CeSbTe, (001) film, about 9 Å thick, with Se for the outermost Te / PBEsol+SOC / net magnetic moment: 0.19 μB per atom
Gd2Tl (P63/mmc), (11-20) surface, 5.4 Å film / HISS / net magnetic moment: 5.10 μB per atom
Nb4Mn4Ru4AlGa3 (P-43m, cubic) / DFT (r2SCAN) / net magnetic moment: 0.25 μB per atom
CoPdNi4 (P3m1, trigonal), (11-20) surface, 7.6 Å film / AM05 / net magnetic moment: 0.80 μB per atom
ZrMoO4 (I4_1/amd, tetragonal) / TM / net magnetic moment: 0.33 μB per atom
Tl2ReCl2Br4 (C2/m, monoclinic), (110) surface, 23.0 Å film / DFT-PBEsol (remark: not the ground state) / net magnetic moment: 0.33 μB per atom
H2MnOCl2 (Pnma, orthorhombic), (100) surface, 8.9 Å film / N12 / net magnetic moment: 0.83 μB per atom
Pt7Ni2 (P-31m), (11-20) surface, 7.1 Å film / hybrid DFT (HSE06) / net magnetic moment: 0.64 μB per atom